Simulation summary

formula; case; functional; remark; result
the reaction MoO2Br2* → MoO2Br* + Br* on Si-terminated tetragonal MoSi2(112) precovered with 12.1 O per nm²; 1.24 nm² cell; harmonic transition-state theory on rev-vdW-DF2; "this method missed its lab check on clean surfaces' barriers; the layer has a lower arrangement that the search missed; the surface itself rearranges; the layer rearranges into a higher form than its reference, and a lower one may exist; may include a further rebuilding of the surface"; log10 of the reactive uptake coefficient at 300 °C, excluding site blocking by the layer -10.9
reaction Ni(acac)2* → Ni(CH3C(O)CC(CH3)O)(acac)* + H* on Al/Ni-terminated NiAl(110) precovered with 12.2 Al per nm²; 1.64 nm² cell, acac: acetylacetonate; harmonic transition-state theory on optB88-vdW//rev-vdW-DF2; "the same calculation in rev-vdW-DF2 missed its lab check on clean surfaces' barriers; may be too fast, as any rise to the separated fragments isn't counted"; log10 of the reactive sticking coefficient at 300 °C 0.0
the reaction RuCp2* → Ru(cyclo[CCHCHCHCH])(Cp)* + H* on Al-terminated RuAl(100) precovered with 5.0 C2H5 per nm²; 1.61 nm² cell; harmonic transition-state theory on RPBE//rev-vdW-DF2; may be too fast, as any rise to the separated fragments isn't counted; log10 of the reactive uptake coefficient at 300 °C, excluding site blocking by the layer -36.7
the reaction HCOOH* → HCO* + OH* on Mo(110) precovered with 5.3 Cl per nm²; 1.12 nm² cell; harmonic transition-state theory on r2SCAN+rVV10//rev-vdW-DF2; "the same calculation in rev-vdW-DF2 missed its lab check on clean surfaces' barriers; the layer rearranges into a higher form than its reference, and a lower one may exist; any barrier to entering the layer is left out"; log10 of the reactive uptake coefficient at 300 °C, excluding site blocking by the layer 0.0
reaction Cu(P(CH3)3)(acac)* → Cu(P(CH3)3)* + acac* on Al-terminated θ-CuAl2(001); acac: acetylacetonate; harmonic transition-state theory on rev-vdW-DF2; "this method missed its lab check on barriers; the barrier may be too low, as DFT didn't follow the whole path"; log10 of the reactive sticking coefficient at 300 °C 0.0
reaction N2H4* → 2 NH2* on Ru(0001) precovered with 1.9 (EtCp) per nm²; supercell area of 1.59 nm²; harmonic transition-state theory on optB88-vdW//rev-vdW-DF2; "the same calculation in rev-vdW-DF2 missed its lab check on clean surfaces' barriers; any barrier to entering the layer is left out"; log10 of the reactive uptake coefficient at 300 °C, excluding site blocking by the layer 0.0
the reaction SiH2Cl2* → SiHCl2* + H* on Si-terminated C54-TiSi2(111) precovered with 8.8 Br per nm²; 1.36 nm² cell; harmonic transition-state theory on rev-vdW-DF2; "this method missed its lab check on clean surfaces' barriers; the layer has a lower arrangement that the search missed; the surface itself rearranges; counts from the reactant's rearranged layer; the top may be too high, as its layer is in a higher form than the reactant's; the search may have missed a lower arrangement of the layer; may include a further rebuilding of the surface; the layer is metastable"; log10 of the reactive uptake coefficient at 300 °C, excluding site blocking by the layer -16.8
decomposition of chemisorbed or physisorbed AlH2Cl to surface-bound AlHCl and H on Al/Ir-terminated IrAl(110); -; harmonic transition-state theory on rev-vdW-DF2; this method missed its lab check on barriers; log10 of the reactive sticking coefficient at 300 °C 0.0
the reaction H2* → 2 H* on Ir(111) precovered with 3.1 acac per nm²; 1.61 nm² cell, acac: acetylacetonate; harmonic transition-state theory on optB88-vdW//rev-vdW-DF2; "the same calculation in rev-vdW-DF2 missed its lab check on clean surfaces' barriers; the layer has a lower arrangement that the search missed; the search may have missed a lower arrangement of the layer; no saddle, as the path falls straight to the products"; log10 of the reactive uptake coefficient at 300 °C, excluding site blocking by the layer -1.9
dissociation of adsorbed Rh(CH2CHCH2)3 into adsorbed Rh(CH2CHCH2)2(CH2CHCH) and H on NH-precovered Rh(111) (3.8 NH per nm²); supercell area of 1.57 nm²; harmonic transition-state theory on RPBE//rev-vdW-DF2; "any barrier to entering the layer is left out; may be too fast, as any rise to the separated fragments isn't counted"; log10 of the reactive uptake coefficient at 300 °C, excluding site blocking by the layer -17.3